Calculated properties

## Cd3Zn3S4Te2 (Cm, No. 8), neutral Cd on the Te site (next to 1 Cd and 3 Zn), 36-atom cell, chemical potentials of the pure elements
r2SCAN+D4+SOC results
remark: doubtful: it includes the strain energy of another functional's geometry
formation energy E_f: 2.32 eV

## HfNb2Si2C5 (Cm, No. 8)
r²SCAN results
density of states within about 0.4 eV of the Fermi energy: 0.319 states/eV per atom

## Mg5GaSn (P4/mmm, No. 123), neutral Mg vacancy (14-fold site), 28-atom cell, chemical potentials of the pure elements
HSE results
remark: doubtful: it includes the strain energy of another functional's geometry
formation energy E_f: -0.10 eV

## WSnS3Se(110) surface (Imm2, No. 44), film thickness 10.2 Å
HSE results
vacuum work function: 5.67 eV

## Pt5NiGeSi2(010) surface (Amm2, No. 38), film thickness 5.8 Å
HSE results
density of states within about 0.2 eV of the Fermi energy: 0.315 states/eV per atom

## PtCo3 (Fmmm, No. 69)
GGA-PBEsol results
density of states within about 0.4 eV of the Fermi energy: 1.145 states/eV per atom
spin polarisation near the Fermi level: -54.76 %
modulus of rigidity (Hill average): 108.6 GPa
E_Hill: 283.7 GPa
maximum local spin moment: 1.729 μ_B
polycrystalline Poisson's ratio ν (Hill average): 0.306

## IrPTe (P213), (001) surface, 12.0 Å film
SG4 results
remark: doubtful: it includes the strain energy of another functional's geometry
specific surface energy: 1.37 J m⁻²

## SrZnBiSb (C2/m, No. 12), neutral Zn vacancy, 32-atom cell, chemical potentials of the pure elements
GGA-PBEsol results
formation energy E_f: 0.37 eV

## TiWMo2Si8 (P4/mmm, No. 123)
r2SCAN+SOC results
density of states within about 0.4 eV of the Fermi energy: 0.208 states/eV per atom

## BeZn2STe2(10-10) surface (P6_3mc, No. 186), film thickness 6.9 Å
r2SCAN+rVV10+SOC results
ionization potential: 5.27 eV

## Sb3AsTe3 (C2/m, No. 12), neutral Te vacancy (site 2 of 3), 42-site supercell
HSE06+D3(BJ) results
density of states within about 0.4 eV of the Fermi energy: 0.188 states/eV per atom

## Ti3WRu2, slab cut parallel to the (110) plane, approximately 9 Å thick, with Pt on the outermost Ru sites
HSEsol results
remark: doubtful: this k-mesh is coarse for a metal
vacuum work function: 4.73 eV

## Ti3MoSi4 (Cmc2_1, No. 36), neutral Ti on the Mo site, 32-atom cell, chemical potentials of the pure elements
MS-PBEl results
remark: doubtful: it includes the strain energy of another functional's geometry
formation energy E_f: -1.16 eV

## Sn3SbBi3 (P-1)
HSE results
density of states within about 0.4 eV of the Fermi energy: 0.468 states/eV per atom

## Ag4InBi (F-43m, No. 216), Sn-for-In substitution, 1/4 substitution
mBEEF results
calculated E_LUMO − E_HOMO: 0.000 eV

## NbMo4SSe9 (Cm, No. 8), freestanding sheet, 2 monolayers
DFT-LDA results
remark: doubtful
vacuum work function: 5.76 eV